Computed values

DFT (r2SCAN) predicts that HfTcSn [I4/mmm] has an Im ε_inter at ħω = 0.5 eV of 13, an Im ε_inter at ħω = 0.75 eV of 13, an Im ε_inter at ħω = 1 eV of 15, an Im ε_inter at ħω = 1.25 eV of 15, an Im ε_inter at ħω = 1.5 eV of 19 and an Im ε_inter at ħω = 2 eV of 20.
DFT (r2SCAN) gives Ba₂Mg₆PdZn [Fm3̄m, cubic] an Im ε_inter at ħω = 3 eV of 11 and an Im ε_inter at ħω = 5 eV of 2.4.
r2SCAN+rVV10 gives YTe₂ [C2/m, monoclinic] an Im ε_inter at ħω = 0.5 eV of 6.1, an Im ε_inter at ħω = 0.75 eV of 5.1, an Im ε_inter at ħω = 1 eV of 5.1, an Im ε_inter at ħω = 1.25 eV of 5.3, an Im ε_inter at ħω = 1.5 eV of 5.9 and an Im ε_inter at ħω = 2 eV of 9.3.
DFT (r2SCAN) predicts that CeAuCd [P6̄2m, hexagonal] has an Im ε_inter at ħω = 0.5 eV of 72, an Im ε_inter at ħω = 0.75 eV of 39, an Im ε_inter at ħω = 1 eV of 28, an Im ε_inter at ħω = 1.25 eV of 22, an Im ε_inter at ħω = 1.5 eV of 27 and an Im ε_inter at ħω = 2 eV of 16.
DFT (r2SCAN) gives MnFe₂SnN [P4/mmm, tetragonal] an Im ε_inter at ħω = 0.5 eV of 35, an Im ε_inter at ħω = 0.75 eV of 23, an Im ε_inter at ħω = 1 eV of 23, an Im ε_inter at ħω = 1.25 eV of 25, an Im ε_inter at ħω = 1.5 eV of 25 and an Im ε_inter at ħω = 2 eV of 21.
DFT (r2SCAN) gives CaAg₂Zn [Cmcm, orthorhombic] an Im ε_inter at ħω = 0.5 eV of 144, an Im ε_inter at ħω = 0.75 eV of 53, an Im ε_inter at ħω = 1 eV of 26, an Im ε_inter at ħω = 1.25 eV of 21, an Im ε_inter at ħω = 1.5 eV of 18 and an Im ε_inter at ħω = 2 eV of 8.6.
DFT (r2SCAN) predicts that La3Pt8In [R3m] has an Im ε_inter at ħω = 0.5 eV of 73, an Im ε_inter at ħω = 0.75 eV of 41, an Im ε_inter at ħω = 1 eV of 27, an Im ε_inter at ħω = 1.25 eV of 25, an Im ε_inter at ħω = 1.5 eV of 25 and an Im ε_inter at ħω = 2 eV of 23.
DFT (r2SCAN) predicts that Ti5PdPt2 [P-4m2] has an Im ε_inter at ħω = 3 eV of 18 and an Im ε_inter at ħω = 5 eV of 11.